Simulation summary

With PBEsol on HSE06 geometries, we obtain for the model's 5 Zn atoms bonded to five O in the amorphous InGaZnO4 in a stack of amorphous HfO2 on amorphous InGaZnO4 (remark: atoms' shifts narrowly missed their lab check; one small model of the interface) a site-averaged Zn 2p XPS binding energy shift from the mean peak position inside the amorphous InGaZnO4 (initial-state approximation) of -0.26 eV, a lowest initial-state contribution to the zinc 2p chemical shift from the mean peak position inside the amorphous InGaZnO4 of -0.48 eV and an upper end of the range of initial-state Zn 2p binding-energy shifts from the average line inside the a-InGaZnO4 of 0.07 eV.
With PBEsol on HSE06 geometries, we obtain for the model's 16 Zn atoms bonded to four O in the amorphous InGaZnO4 in a stack of a-Al2O3 on a-InGaZnO4 (remark: atoms' shifts narrowly missed their lab check; one small model of the interface) a site-averaged Zn 2p XPS binding energy shift from the mean peak position inside the amorphous InGaZnO4 (initial-state approximation) of 0.05 eV, a lowest initial-state contribution to the zinc 2p chemical shift from the mean peak position inside the amorphous InGaZnO4 of -0.41 eV and an upper end of the range of initial-state Zn 2p binding-energy shifts from the average line inside the a-InGaZnO4 of 0.49 eV.